Simulation summary

We ran GGA-PBEsol on tetragonal Si3C2Ge in I-4m2 ((001) in-plane biaxial strain of -4.5%) and found that its lattice strain Δd/d_0 of the (001) planes is 4.665 %. When tetragonal HfZrGe2O8 in I-4 ((001) in-plane biaxial strain of -0.75%) is calculated with GGA-PBE, the lattice strain Δd/d_0 of the (001) planes is 0.658 %. We ran GGA-PBE on CsAgO in I4/mmm (+2% biaxial strain in the (001) plane) and found that its lattice strain Δd/d_0 of the (001) planes is -1.507 %. We ran GGA-PBE on tetrataenite (NiFe) ((001) in-plane biaxial strain of +0.5%) and found that its lattice strain Δd/d_0 of the (001) planes is -0.486 %. When tetragonal Pd3As in I-4 ((001) in-plane biaxial strain of +2%) is calculated with r²SCAN, the lattice strain Δd/d_0 of the (001) planes is -2.714 %. We ran GGA-PBE on zircon-type ScPO4 in I4_1/amd ((001) in-plane biaxial strain of -1%) and found that its lattice strain Δd/d_0 of the (001) planes is 0.619 %. When tetragonal SnSi2Ge3 in I-4m2 ((001) in-plane biaxial strain of +3%) is calculated with GGA-PBE, the lattice strain Δd/d_0 of the (001) planes is -2.252 %. We ran rVV10 on WMo3O12 in Pm (-2.4% biaxial strain in the (001) plane) and found that its lattice strain Δd/d_0 of the (001) planes is 4.149 %. We ran GGA-PBEsol on IrCo2Cu2Al10 in P4mm (+3% biaxial strain in the (001) plane) (remark: doubtful) and found that its lattice strain Δd/d_0 of the (001) planes is -1.543 %. When In3GaSe4 in I-42m (+1% biaxial strain in the (001) plane) is calculated with LDA, the lattice strain Δd/d_0 of the (001) planes is -0.513 %. We ran GGA-PBEsol on rutile NiF2 ((001) in-plane biaxial strain of +1.6%) and found that its lattice strain Δd/d_0 of the (001) planes is -1.447 %. We ran GGA-PBEsol on tetragonal W3MoGe3Si5 in P4mm ((001) in-plane biaxial strain of +1.2%) and found that its lattice strain Δd/d_0 of the (001) planes is -0.495 %. We ran GGA-PBEsol on tetragonal LiCaSb in P4/nmm ((001) in-plane biaxial strain of +2%) and found that its lattice strain Δd/d_0 of the (001) planes is -2.077 %. We ran r²SCAN on tetragonal LaIrGe3 in I4mm ((001) in-plane biaxial strain of +1%) and found that its lattice strain Δd/d_0 of the (001) planes is -0.823 %. When tetragonal BaSrIrO4 in I4mm ((001) in-plane biaxial strain of -2%) is calculated with GGA-PBEsol, the lattice strain Δd/d_0 of the (001) planes is 1.154 %. We ran GGA-PBE on tetragonal MnCoPd3Ni3 in P-4m2 ((001) in-plane biaxial strain of -2%) and found that its lattice strain Δd/d_0 of the (001) planes is 2.312 %. We ran GGA-PBEsol on tetragonal CoPt2Ni3Si6 in P4mm ((001) in-plane biaxial strain of -0.5%) and found that its lattice strain Δd/d_0 of the (001) planes is 0.350 %. We ran GGA-PBE on tetragonal SnPb2Ge3 in I-4m2 ((001) in-plane biaxial strain of -0.75%) and found that its lattice strain Δd/d_0 of the (001) planes is 0.786 %. We ran GGA-PBEsol on tetragonal YInN2 in P4/mmm ((001) in-plane biaxial strain of +2%) and found that its lattice strain Δd/d_0 of the (001) planes is -1.260 %. We ran GGA-PBEsol on TiNiSi2 in P4/mmm (+1% biaxial strain in the (001) plane) and found that its lattice strain Δd/d_0 of the (001) planes is -0.856 %. When stannite Cu2CdSnS4 ((001) in-plane biaxial strain of +2.4%) is calculated with r²SCAN, the lattice strain Δd/d_0 of the (001) planes is -3.263 %. When tetragonal Fe6PdNi in P4/mmm ((001) in-plane biaxial strain of -4.5%) is calculated with GGA-PBEsol, the lattice strain Δd/d_0 of the (001) planes is 8.930 %. When Hg2ZnTe3 in C2 (+1% biaxial strain in the (001) plane) is calculated with GGA-PBE, the lattice strain Δd/d_0 of the (001) planes is -0.614 %. When tetragonal Rb4FeSbCl12 in P4/mmm ((001) in-plane biaxial strain of -3%) is calculated with GGA-PBE, the lattice strain Δd/d_0 of the (001) planes is 3.364 %.